Simulation summary

When a freestanding (101̄0) thin film (t = 1.12 nm) of MoP [P6̄m2, hexagonal] (8 atomic layers, unlike faces with the top one P-terminated, with 9.7 F atoms/nm² adsorbed in an ordered layer on the top face, 300 K, current along [0001]) is calculated with PBEsol + non-self-consistent spin-orbit coupling on rescaled r2SCAN geometries (remark: not checked against measurements), the Sharvin conductance per unit width with E_F shifted by -0.2 eV is 10.2 G₀/nm, the Sharvin conductance per unit width with E_F shifted by -0.1 eV is 8.24 G₀/nm, the Sharvin conductance per unit width with E_F shifted by +0.1 eV is 7.80 G₀/nm and the Sharvin conductance per unit width with E_F shifted by +0.2 eV is 8.12 G₀/nm.

We ran r2SCAN meta-GGA on a freestanding (100) thin film (t = 1.43 nm) of Cu [Fm3̄m, cubic] (8 atomic layers, 300 K, current along [001]) (remark: not checked against measurements) and found that its G_ball/W is 19.1 G₀/nm, its ballistic conductance per unit cross-sectional area is 1.04 ×10¹⁵ S/m², its ballistic conductance per unit area relative to bulk is 0.937 and its electrical conductivity normalized to the bulk value for the same constant relaxation time is 0.892.

When a freestanding (111) thin film (t = 0.71 nm) of Al₃Sc [Pm3̄m, cubic] (3 atomic layers, with 3.5 H atoms/nm² adsorbed in an ordered layer on the top face, 300 K, current along [1-21]) is calculated with r2SCAN meta-GGA (remark: not checked against measurements), the G_ball/W is 3.26 G₀/nm, the ballistic conductance per unit cross-sectional area is 0.357 ×10¹⁵ S/m², the ballistic conductance per unit area relative to bulk is 0.635 and the electrical conductivity normalized to the bulk value for the same constant relaxation time is 0.346.

When a freestanding (001) thin film (t = 0.84 nm) of NiSi [Pnma, orthorhombic] (12 atomic layers, both faces Si-terminated and cut 0.59 Å above the next Ni layer, 300 K, current along [100]) is calculated with PBEsol on rescaled r2SCAN geometries (remark: not checked against measurements; a slightly lower magnetic state may exist), the Sharvin conductance per unit width with E_F shifted by -0.2 eV is 4.43 G₀/nm, the Sharvin conductance per unit width with E_F shifted by -0.1 eV is 4.72 G₀/nm, the Sharvin conductance per unit width with E_F shifted by +0.1 eV is 6.21 G₀/nm and the Sharvin conductance per unit width with E_F shifted by +0.2 eV is 6.78 G₀/nm.

We ran RPBE on rescaled r2SCAN geometries on a freestanding (110) thin film (t = 0.42 nm) of IrAl [Pm3̄m, cubic] (2 atomic layers, 300 K, current along [001]) (remark: not checked against measurements) and found that its Sharvin conductance per unit width with E_F shifted by -0.2 eV is 6.36 G₀/nm, its Sharvin conductance per unit width with E_F shifted by -0.1 eV is 6.04 G₀/nm, its Sharvin conductance per unit width with E_F shifted by +0.1 eV is 5.28 G₀/nm and its Sharvin conductance per unit width with E_F shifted by +0.2 eV is 5.07 G₀/nm.

When a freestanding (100) thin film (t = 0.49 nm) of PtAl [P2₁3, cubic] (4 atomic layers, both faces Al/Pt-terminated and cut 0.92 Å above the next Al/Pt layer, 300 K, current along the less conductive in-plane <100> axis) is calculated with RPBE on rescaled r2SCAN geometries (remark: not checked against measurements), the G_ball/W is 4.25 G₀/nm, the ballistic conductance per unit cross-sectional area is 0.666 ×10¹⁵ S/m², the ballistic conductance per unit area relative to bulk is 2.87 and the electrical conductivity normalized to the bulk value for the same constant relaxation time is 3.72.

When a freestanding (111) thin film (t = 0.89 nm) of Ir [Fm3̄m, cubic] (4 atomic layers, 300 K, current along [1-21]) is calculated with PBEsol + non-self-consistent spin-orbit coupling on rescaled r2SCAN geometries (remark: not checked against measurements), the G_ball/W is 17.1 G₀/nm, the ballistic conductance per unit cross-sectional area is 1.49 ×10¹⁵ S/m², the ballistic conductance per unit area relative to bulk is 0.778 and the electrical conductivity normalized to the bulk value for the same constant relaxation time is 0.602.

We ran RPBE on rescaled r2SCAN geometries on a freestanding (100) thin film (t = 0.64 nm) of Mo₂N [I4₁/amd, tetragonal] (3 atomic layers, 300 K, current along [001]) (remark: not checked against measurements) and found that its G_ball/W is 4.77 G₀/nm, its ballistic conductance per unit cross-sectional area is 0.575 ×10¹⁵ S/m², its ballistic conductance per unit area relative to bulk is 0.665 and its electrical conductivity normalized to the bulk value for the same constant relaxation time is 0.446.

We ran r2SCAN meta-GGA on a freestanding (112̄0) thin film (t = 1.75 nm) of WC [P6̄m2, hexagonal] (12 atomic layers, 300 K, current along [1-100]) (remark: not checked against measurements; magnetic here, unlike the bulk, perhaps spuriously; functionals differ widely on its moments) and found that its Sharvin conductance per unit width with E_F shifted by -0.2 eV is 6.75 G₀/nm, its Sharvin conductance per unit width with E_F shifted by -0.1 eV is 6.46 G₀/nm, its Sharvin conductance per unit width with E_F shifted by +0.1 eV is 6.05 G₀/nm and its Sharvin conductance per unit width with E_F shifted by +0.2 eV is 5.79 G₀/nm.

When a free-standing 1.9 nm thick (110) film of RuAl [Pm-3m] (9 atomic layers, with 7.9 N atoms/nm² adsorbed in an ordered layer on the top face, 300 K, current along [1-10]) is calculated with PBEsol on rescaled r2SCAN geometries (remark: not checked against measurements), the Sharvin conductance per unit width with E_F shifted by -0.2 eV is 19.7 G₀/nm, the Sharvin conductance per unit width with E_F shifted by -0.1 eV is 19.3 G₀/nm, the Sharvin conductance per unit width with E_F shifted by +0.1 eV is 15.2 G₀/nm and the Sharvin conductance per unit width with E_F shifted by +0.2 eV is 13.5 G₀/nm.

When a freestanding (100) thin film (t = 0.71 nm) of CoSi₂ [Fm3̄m, cubic] (5 atomic layers, both faces Si-terminated, with 7.1 N atoms/nm² adsorbed in an ordered layer on the top face, 300 K, current along [001]) is calculated with RPBE on rescaled r2SCAN geometries (remark: not checked against measurements), the Sharvin conductance per unit width with E_F shifted by -0.2 eV is 5.40 G₀/nm, the Sharvin conductance per unit width with E_F shifted by -0.1 eV is 5.30 G₀/nm, the Sharvin conductance per unit width with E_F shifted by +0.1 eV is 4.81 G₀/nm and the Sharvin conductance per unit width with E_F shifted by +0.2 eV is 4.90 G₀/nm.

When a free-standing 0.27 nm thick (110) film of Rh [Fm-3m] (2 atomic layers, 300 K, current along [001]) is calculated with r2SCAN meta-GGA (remark: not checked against measurements), the G_ball/W is 5.03 G₀/nm, the ballistic conductance per unit cross-sectional area is 1.45 ×10¹⁵ S/m², the ballistic conductance per unit area relative to bulk is 0.609 and the electrical conductivity normalized to the bulk value for the same constant relaxation time is 0.330.

When a freestanding (100) thin film (t = 0.42 nm) of TiN [Fm3̄m, cubic] (2 atomic layers, 300 K, current along [011]) is calculated with RPBE on rescaled r2SCAN geometries (remark: not checked against measurements), the G_ball/W is 7.54 G₀/nm, the ballistic conductance per unit cross-sectional area is 1.37 ×10¹⁵ S/m², the ballistic conductance per unit area relative to bulk is 1.11 and the electrical conductivity normalized to the bulk value for the same constant relaxation time is 0.945.

We ran PBEsol on rescaled r2SCAN geometries on a freestanding (110) thin film (t = 0.42 nm) of RhAl [Pm3̄m, cubic] (2 atomic layers, 300 K, current along [1-10]) (remark: not checked against measurements) and found that its Sharvin conductance per unit width with E_F shifted by -0.2 eV is 5.13 G₀/nm, its Sharvin conductance per unit width with E_F shifted by -0.1 eV is 5.46 G₀/nm, its Sharvin conductance per unit width with E_F shifted by +0.1 eV is 6.12 G₀/nm and its Sharvin conductance per unit width with E_F shifted by +0.2 eV is 6.79 G₀/nm.

We ran r2SCAN meta-GGA on a free-standing 0.35 nm thick (10-10) film of VSi2 [P6222] (5 atomic layers, both faces Si-terminated and cut 0.64 Å above the next Si layer, 300 K, current along [1-210]) (remark: not checked against measurements; magnetic here, unlike the bulk, perhaps spuriously; functionals differ widely on its moments) and found that its Sharvin conductance per unit width with E_F shifted by -0.2 eV is 3.10 G₀/nm, its Sharvin conductance per unit width with E_F shifted by -0.1 eV is 2.85 G₀/nm, its Sharvin conductance per unit width with E_F shifted by +0.1 eV is 2.66 G₀/nm and its Sharvin conductance per unit width with E_F shifted by +0.2 eV is 2.77 G₀/nm.

We ran PBEsol on rescaled r2SCAN geometries on a freestanding (001) thin film (t = 0.64 nm) of TiSi₂ [Fddd, orthorhombic] (with a the shortest axis and c the longest, 3 atomic layers, with 5.1 H atoms/nm² adsorbed in an ordered layer on the top face, 300 K, current along [100]) (remark: not checked against measurements) and found that its Sharvin conductance per unit width with E_F shifted by -0.2 eV is 3.69 G₀/nm, its Sharvin conductance per unit width with E_F shifted by -0.1 eV is 3.41 G₀/nm, its Sharvin conductance per unit width with E_F shifted by +0.1 eV is 3.90 G₀/nm and its Sharvin conductance per unit width with E_F shifted by +0.2 eV is 5.29 G₀/nm.